r2SCAN+rVV10 gives the (1 1 0) surface of orthorhombic TiRhAs [Pnma] a surface energy of 2.1 J/m2.
r2SCAN meta-GGA gives RbPbBiF6 [Cmcm] a density of 6.50 g cm⁻³, a ΔE vs. competing phases of 26 meV per atom and an E_coh per atom of 3.91 eV atom⁻¹.